DFT results

aqueous-phase [Cr(HO2)(H2O)5]2+, octahedral, quartet, ligand bound by 1 O, protonated at O; ligand, in any protonation state: peroxide
functional: B3LYP-D4/C-PCM with 12 explicit outer waters
mean coordination bond length ⟨Cr–O_lig⟩: 1.908 Å
mean Cr–O(H2O) bond length: 2.024 Å
number of hydrogen bonds accepted from the solute by outer-shell water molecules: 10
nHB accepted from outer-shell waters: 2